DFT results

When silicon dioxide (No. 152) (α-quartz type, relaxed shear deformation along [-12-1-3] on (01-11)) is calculated with r²SCAN (remark: the indices depend on the axes' setting, which may be turned 180° about c from the usual one), the bond distance r_Si–O (bond with the largest elongation, shear strain 38.5%) is 1.651 Å, the bond distance r_Si–O (bond with the largest elongation, shear strain 42%) is 1.657 Å, the bond distance r_Si–O (bond with the largest elongation, shear strain 43%) is 1.657 Å, the bond distance r_Si–O (bond with the largest elongation, shear strain 43.8%) is 1.659 Å, the bond distance r_Si–O (bond with the largest elongation, shear strain 44.6%) is 1.659 Å and the bond distance r_Si–O (bond with the largest elongation, shear strain 45.5%) is 1.643 Å.